Simulation summary

compound  symmetry  case  theory  remark  result
Ga2HfZr2  No. 127  -  GGA-PBEsol  -  mean density of states in a window of roughly ±0.4 eV centred on EF 1.015 states/eV per atom; VRH shear modulus G 76.44 GPa; E_Hill 190.6 GPa; C11 226.5 GPa; C12 70.80 GPa; C13 91.95 GPa
Ge11Sn3  No. 160  -  BEEF-vdW  -  mean density of states in a window of roughly ±0.4 eV centred on EF 0.065 states/eV per atom
Se4Ti3  No. 176  -  r²SCAN+D3(BJ)-ATM  doubtful: the average over energy may be far from the value at the Fermi level itself, and can even change the other way  mean density of states in a window of roughly ±0.4 eV centred on EF 0.576 states/eV per atom
beta′-Mg9Si5  -  manganese on the silicon site (site 3 of 3), 1 in 10  r²SCAN+rVV10  -  mean density of states in a window of roughly ±0.4 eV centred on EF 0.251 states/eV per atom; spin polarization ratio near the Fermi energy -28.69 %; net spin magnetization integrated over the cell 4.487 μ_B; highest spin moment of any atom 4.321 μ_B
In6Ir4Sr  No. 121  -  r²SCAN  -  mean density of states in a window of roughly ±0.4 eV centred on EF 0.619 states/eV per atom
Pd12Sn3Bi  P4/mmm  neutral Pd-on-Sn antisite (site 2 of 2), 32-atom cell  TM  -  mean density of states in a window of roughly ±0.4 eV centred on EF 0.622 states/eV per atom
Mo2NbTa4  No. 65  -  HSE12s+SOC  -  mean density of states in a window of roughly ±0.4 eV centred on EF 0.688 states/eV per atom; ΔH_mix relative to Ta4Nb3 (P6/mmm) and Ta4Mo3 (P6/mmm) -8.717 meV per atom
Ni3Ti-type Pt3Zr  -  -  WC  -  mean density of states in a window of roughly ±0.4 eV centred on EF 0.209 states/eV per atom
Ag8Cu4La  No. 12  gold on the silver site (14-fold site), 1 in 16  vdW-DF-C09  -  mean density of states in a window of roughly ±0.4 eV centred on EF 0.352 states/eV per atom
Al3Ir2RhZr3  No. 157  neutral aluminum-on-zirconium antisite defect, 27-atom cell  GGA-PBEsol  -  mean density of states in a window of roughly ±0.4 eV centred on EF 0.577 states/eV per atom
La3OSn  No. 166  nitrogen on the oxygen site, 1 in 7  GGA-PBEsol  -  mean density of states in a window of roughly ±0.4 eV centred on EF 0.860 states/eV per atom
Hf3Se4Te4Ti  No. 156  arsenic on the selenium site (site 3 of 4), 1 in 12  rVV10  -  mean density of states in a window of roughly ±0.4 eV centred on EF 0.352 states/eV per atom